compound	system	theory	remark	result
the reaction Ti(CH3CH(CH3)OH)(CH3CH(CH3)O)2(NH2)* → Ti(CH3CH(CH3)O)2(NH2)* + CH3CH(CH3)OH* on N/Ti-terminated TiN(100)	-	RPBE//rev-vdW-DF2	-	activation barrier relative to the adsorbed reactant 0.36 eV
reaction Rh(hfac)(CO)2* → Rh(CF3C(O)CC(CF3)O)(CO)2* + H* on Rh(111)	hfac: hexafluoroacetylacetonate	RPBE//rev-vdW-DF2	-	activation barrier relative to the adsorbed reactant 1.28 eV; apparent activation barrier, referenced to the gas-phase reactant 0.88 eV
N2* -> 2 N* on Al-terminated Al3Ta(110)	-	RPBE//rev-vdW-DF2	the reactant is unbound in this method, so this means little	activation barrier relative to the adsorbed reactant 0.20 eV
C2H5* fragmentation step giving CH3* + CH2* on an W(110) slab	-	rev-vdW-DF2	this method missed its lab check	activation barrier relative to the adsorbed reactant 1.15 eV
dissociation of adsorbed CNH2 into CNH* and H* on Si-terminated NiSi2(111)	-	rev-vdW-DF2	this method missed its lab check	activation barrier relative to the adsorbed reactant 0.83 eV
Al(CH3CH(CH2)CH3)3F* decomposition to Al(CH3CH(CH2)CH3)3* + F* on the Al termination of RuAl(100)	-	r2SCAN+rVV10//rev-vdW-DF2	the same calculation in rev-vdW-DF2 missed its lab check; only an estimate, as no saddle converged	activation barrier relative to the adsorbed reactant 1.96 eV
the reaction MoO2I2* → MoOI2* + O* on Si-terminated hexagonal MoSi2(10-11)	-	rev-vdW-DF2	this method missed its lab check; it probably has a faster way to split	activation barrier relative to the adsorbed reactant 0.69 eV; apparent activation barrier, referenced to the gas-phase reactant -2.92 eV
reaction CH4(a) → CH3(a) + H(a) on RhSi(011) in the MnP structure with Si termination (axes b < a < c)	-	optB88-vdW//rev-vdW-DF2	the same calculation in rev-vdW-DF2 missed its lab check	activation barrier relative to the adsorbed reactant 1.26 eV; apparent activation barrier, referenced to the gas-phase reactant 1.07 eV
conversion of Co(CH3C(O)CHC(CH2)O)(acac)* to Co(acac)* plus CH3C(O)CHC(CH2)O* on a CoSi(100) slab with a mixed Co/Si top layer	acac: acetylacetonate	r2SCAN+rVV10//rev-vdW-DF2	the same calculation in rev-vdW-DF2 missed its lab check; the energy of spin polarization is rev-vdW-DF2's; DFT didn't follow the whole path; the slab's lower magnetic state isn't used	activation barrier relative to the adsorbed reactant 1.28 eV
SiBr2Cl2(a) → SiBrCl2(a) + Br(a) on the Si-terminated (112) face of the tetragonal polymorph of WSi2	-	RPBE//rev-vdW-DF2	the reactant is unbound in this method, so this means little	activation barrier relative to the adsorbed reactant 0.58 eV
reaction iPr-amd* → CH3CH(CH2)NC(CH3)NCH(CH3)CH3* + H* on Al/Ni-terminated NiAl(110)	iPr-amd: N,N'-diisopropylacetamidinate	optB88-vdW//rev-vdW-DF2	the same calculation in rev-vdW-DF2 missed its lab check	activation barrier relative to the adsorbed reactant 1.31 eV
reaction SiCl2N(C(CH3)(NCH3))(CH3)* → SiClN(C(CH3)(NCH3))(CH3)* + Cl* on Sc/Si-terminated ScSi(010) (axes c < a < b)	-	optB88-vdW//rev-vdW-DF2	the same calculation in rev-vdW-DF2 missed its lab check	activation barrier relative to the adsorbed reactant 0.15 eV